Simulation summary

formula, system, theory, remark, relative energy ΔE referenced to 0.875 perovskite SrTiO3 and 0.125 perovskite YAlO3 [meV per formula unit]
perovskite SrTiO3 with 1 Y for Sr and 1 Al for Ti in 8 formula units, "one quasi-random cell, stress-free", HSE06 on r2SCAN+rVV10 geometries, not checked against measurements, 108.5